[r²SCAN] InGaZnO4 in the amorphous state, O atom (bonded to 3 In and 1 Zn; 3.37 Å from the defect) at an O vacancy (charge +2; the missing O was bonded to 3 In and 1 Ga; nearest metals Ga at 2.1 Å, In at 2.3 Å, In at 2.4 Å, In at 2.5 Å and Zn at 3.1 Å) (remark: such values missed their lab check; a learned potential made the glass; includes a lasting rearrangement of the glass): C_Q (e²qQ/h) of ¹⁷O = -3.57 MHz, EFG asymmetry parameter η = 0.43
[r²SCAN+rVV10] wurtzite Zn0.67Mg0.33O with Li on 4.17% of the cation sites and compensating vacancies on 2.08% of the O sites, stress-free, one quasi-random Zn30Mg16Li2O47 cell, single domain (remark: not checked against measurements): C11 = 192 GPa, C12 = 114 GPa, C13 = 101 GPa, C33 = 175 GPa, C44 = 41 GPa
[HSE06] F on O's site in amorphous In-Ga oxide (In:Ga = 3:1), at an O site originally bonded to Ga at 1.93 Å, Ga at 1.93 Å, In at 2.13 Å, Fermi level at the conduction band minimum, against ½F2 and ½O2 (remark: a learned potential made the glass; not checked against measurements; one site in one model): E_f (q = +1) = -1.41 eV
[harmonic transition-state theory on RPBE//rev-vdW-DF2] *MoO2(NH)Cl2 + *H → *MoO2(NH)Cl + *HCl over Mo/N-terminated β-phase Mo2N(001) (remark: only an estimate, as no saddle converged): log10 k_fwd (s⁻¹ per site, unit coverages) at 200 °C = -6.8, log10 k_fwd (s⁻¹ per site, unit coverages) at 300 °C = -3.2, log10 k_fwd (s⁻¹ per site, unit coverages) at 400 °C = -0.7
[PBEsol] H-passivated Si(100)-2×1 surface made up of H–Si–Si–H dimers, band of the twist of CH2 bonded to C and Si (mixed with the rock of CH3 bonded to C; the higher in wavenumber of 2 such; one mode per cell) at the reacting site after the step Si-H* + Si(nPr)(OMe)3 → Si-Si(nPr)(OMe)2* + MeOH, in-plane cell area of 1.2 nm² (remark: not checked against measurements; the product may have lower forms): IR intensity per cell with the field normal to the surface = 0.8 km/mol
[optB88-vdW//rev-vdW-DF2] surface-bound Si2Cl6 on IrSi (011) in the b < a < c axis setting, Si-terminated (remark: the same calculation in rev-vdW-DF2 missed its lab check on binding energies): harmonic Gibbs free energy of adsorption at 10 Pa and 200 °C = 0.58 eV, harmonic Gibbs free energy of adsorption at 10 Pa and 300 °C = 0.84 eV, harmonic Gibbs free energy of adsorption at 10 Pa and 400 °C = 1.09 eV
[r²SCAN] K_Ta in a-TaN, arithmetic mean over sites (remark: not checked against measurements; a learned potential made the glass): E_f of the substitutional defect relative to bulk K and bulk Ta = 3.33 eV
[HSE06-D3(BJ)//r²SCAN+rVV10] pristine rutile TiO2(110), etch step ClF3(g) → ClF2 (on 1 O) + F (on 1 Ti) (ClF3 breaking its Cl-F bond), surface area of 1.15 nm² per cell (remark: not checked against measurements; sensitive to the slab's thickness): ΔE_ads before reaction (negative if bound) = -0.71 eV, reaction energy with the separated reactants as the zero of energy = -1.79 eV
[CCSD(T)//PBE0-D3(BJ)] the gas-phase reaction cyclo[CH2CH2CH2CH2CHCH] → cyclo[CCHCH2CH2CH2CH] + H2 (remark: not checked against measurements): 298 K enthalpy of reaction = 286.3 kJ mol⁻¹
[PBE0-D3(BJ)/SMD//B3LYP-D4 with no outer waters] aqueous conversion of [Zn(C2H4NO2)(H2O)4]⁺ (octahedral, singlet, ligand bound by 1 amine N and 1 carboxyl O) to [Zn(C2H4NO2)(H2O)2]⁺ (tetrahedral, singlet, ligand bound by 1 amine N and 1 carboxyl O), balanced by liquid water; ligand, in any protonation state: glycinate (remark: not checked against measurements): standard Gibbs energy change at 25 °C = 12.2 kJ mol⁻¹
[scalar-relativistic PBE0] an isolated pair of neutral He and Kr atoms, lowest electronic state found, relative to the separate atoms (remark: the same calculation in r2SCAN missed its lab check on noble gases' repulsion below 80 eV): interaction energy ΔE_int at 1.3 Å = 10.07 eV, interaction energy ΔE_int at 1.4 Å = 7.336 eV, interaction energy ΔE_int at 1.5 Å = 5.306 eV, interaction energy ΔE_int at 1.6 Å = 3.811 eV, interaction energy ΔE_int at 1.8 Å = 1.927 eV, interaction energy ΔE_int at 2 Å = 0.950 eV
[r²SCAN on HSE06 geometries] wurtzite GaN in P63mc, B on Ga's site next to interstitial N, charge +2, spin 1/2, about Cs symmetry, nucleus: N with 1 B at 1.46 Å and 3 Ga at 1.94 to 2.07 Å, 2.41 Å from the atom with the most spin (remark: in a test radical the isotropic part was over 25% off the all-electron value): ¹⁴N isotropic hyperfine coupling constant = 6.59 MHz, dipolar hyperfine coupling T of ¹⁴N (A∥ = A_iso + 2T) = 1.46 MHz
[LAK + Boltzmann transport with a constant mean free path] CuSe2 in Pnnm, r2SCAN structure, axes c < a < b (remark: the same calculation in r2SCAN missed its lab check): nH(295 K) from the magnitude of the mean Hall coefficient = 2.95 ×10²² cm⁻³, Hall mobility at 295 K normalized to a 1 nm mean free path = 1.55 cm2/V·s
[optB88-vdW//r²SCAN+rVV10] Mo (110), bare, diethyl disulfide adsorbed, A = 1.12 nm² per cell (remark: not checked against measurements): adsorption energy of the intact molecule, negative when bound = -2.16 eV
[ωB97M(2)//PBE0-D3(BJ)] gas-phase reaction Zr(NMe2)3(OiPr) → Zr(NMe2)3 + OiPr (remark: not checked against measurements): bond dissociation enthalpy at 298 K = 494.8 kJ mol⁻¹
[r²SCAN+rVV10] vacuum-separated ZrO2 (101) slab containing 12 cation planes and constructed from the non-centrosymmetric orthorhombic structure (space group Pca2_1), polarization along c, 1 OH⁻ adsorbed on the positive surface and 1 H⁺ on the negative surface per 37 Å² cell (remark: not checked against measurements): mean cation–O bond length for 2-coordinate O on the negatively polarized surface = 1.98 Å, mean net atomic charge from Bader analysis for oxygen bonded to 2 cations on the face at the negative end of the polarisation = -1.25 e, mean cation–O bond length for 3-coordinate O on the negatively polarized surface = 2.16 Å, mean net atomic charge from Bader analysis for oxygen bonded to 3 cations on the face at the negative end of the polarisation = -1.32 e, average cation–OH bond length for 2-fold coordinated OH on the negative polar surface = 2.24 Å, mean Bader charge on OH bonded to 2 cations at the negative polar face = -0.72 e
[DD-r²SCAN] orthorhombic Si2N2O (disilicon dinitride oxide) in No. 36, F substituting for O adjacent to interstitial H (F_O–H_i), global-minimum configuration found for each charge state (remark: not checked against measurements): V_rel (q = -2, EF = VBM) = 3.2 Å3, relaxation volume at charge -2, Fermi level at the bottom of the conduction band = -17.1 Å3, linear strain dependence of the formation energy under in-plane biaxial tension on (001), defect charge -2, Fermi level pinned at the valence band edge = 7 meV/%, ∂E_form/∂ε for [100] uniaxial loading with free lateral relaxation, tensile strain positive, charge -2, Fermi energy at the VBM = 0 meV/%
[CCSD(T)//ωB97X-D3(BJ)] gas-phase ion-pair formation e⁻ + GeMe(vinyl) → GeMe⁺ + C2H3⁻ + e⁻ (remark: not checked against measurements): thermochemical reaction threshold ΔE(0 K) = 9.55 eV
[RPBE ΔSCF on r²SCAN+rVV10 geometries] bare (0001)-oriented ruthenium surface, F atom (in F5W; bonded to W, and to Ru of the surface; F-W 1.97 Å, F-surface Ru 2.21 Å; one of 2 alike) of the adsorbed product of the step WF6 → WF5* + F*, surface coverage 0.99 nm⁻² (remark: not checked against measurements; the product may have lower forms): F 1s core-electron binding energy shift (ΔCEBE) relative to F bound to W in an isolated WF6 molecule once the adsorbate-free substrate's work function is added = -3.88 eV
[PBEsol + non-self-consistent spin-orbit coupling on rescaled r²SCAN geometries] cubic W (wolfram) in No. 229, freestanding 0.73 nm (111) film, d = 8 ML, current parallel to [1-21], T = 300 K (remark: not checked against measurements; functionals differ widely on its moments): Sharvin conductance per width GSh/W at a Fermi-level offset of -0.2 eV = 4.01 G₀/nm, Sharvin conductance per width GSh/W at a Fermi-level offset of -0.1 eV = 4.11 G₀/nm, Sharvin conductance per width GSh/W at a Fermi-level offset of +0.1 eV = 5.49 G₀/nm, Sharvin conductance per width GSh/W at a Fermi-level offset of +0.2 eV = 4.17 G₀/nm
[r²SCAN + a Boltzmann size-effect model] cubic Li (elemental lithium) in No. 225, J ⟂ [10-1] within the (111) surface plane, single crystal, Fuchs-Sondheimer-type diffuse surfaces with p = 0 (remark: not checked against measurements): 295 K resistivity of a square nanowire, 5 nm × 5 nm cross-section = 29.8 micro-ohm cm, 295 K resistivity of a square nanowire, 10 nm × 10 nm cross-section = 19.0 micro-ohm cm, 295 K resistivity of a square nanowire, 20 nm × 20 nm cross-section = 13.6 micro-ohm cm
[r²SCAN] monoclinic (P21/c) Hf0.5Zr0.5O2 with Ge on 6.25% of the cation sites, clamped to the polar phase's (001) plane at -1% biaxial strain, in its own lowest orientation, one quasi-random Hf15Zr15Ge2O64 cell (remark: not checked against measurements): energy referenced to the polar Pca21 film = -33.9 meV per formula unit
[r²SCAN+rVV10] α-cristobalite SiO2(101) surface with 4.9 single silanols/nm², etch step (*O)2SiF2 + HBr(g) → (*O)SiBrF2 + *OH (HBr breaking the Si-O back bond; once the site has reacted with 1 HF), simulation cell of 1.63 nm² (remark: charges from the smooth valence density): total Bader charge Q of the gas-derived atoms in the TS structure = -0.01 e, total QTAIM charge of the gas-derived atoms with the reaction products adsorbed = -0.01 e
[PBEsol + Boltzmann transport with a constant mean free path] orthorhombic TiPdGe in No. 62, relaxed using the r2SCAN functional, b the shortest axis and c the longest (remark: the same calculation in r2SCAN missed its lab check): nH(295 K) from the magnitude of the mean Hall coefficient = 0.180 ×10²² cm⁻³, Hall mobility at 295 K normalized to a 1 nm mean free path = 2.76 cm2/V·s